First-principles data

formula & space group & theory & density [g/cm³] & decomposition energy ΔE$_{d}$ (compound minus competing phases) [meV atom⁻¹] & cohesive energy [eV/atom] & density of states at the Fermi level [per eV per atom] \\
\hline
Au2Ga2SiO4 & P1 & r2SCAN meta-GGA & 8.12 & 61 & 4.93 & 0.08 \\